1. cotunnite PbCl2 (Pnma), (001) surface, 14.9 Å film: DFT (LDA) ionisation energy 7.0 eV
2. tetragonal GaIr2CaSi(100) slab (P4/nmm), thickness t = 6.2 Å: DFT-HSE06 workfunction 4.3 eV
3. monoclinic CuMgCa (P21/c): DFT-r2SCAN near-Fermi-level density of states (DOS, window half-width ≈ 0.4 eV) 0.534 states/eV per atom
4. orthorhombic Ba2Si (dibarium silicide) (Pnma), (010) surface plane, thickness t = 13.2 Å: DFT-PBEsol surface energy γ 0.5 J/m2